First-principles data

PET-OMAD-S (machine-learned potential) gives trigonal In3PSb2 (P3m1) an arithmetic mean of the Voigt and Reuss shear moduli of 20.89 GPa, a Young's modulus (Voigt–Reuss–Hill average) of 54.48 GPa, an elastic constant C11 of 77.47 GPa, an elastic constant C12 of 30.95 GPa, an elastic constant C13 of 28.25 GPa and an elastic constant C33 of 87.65 GPa.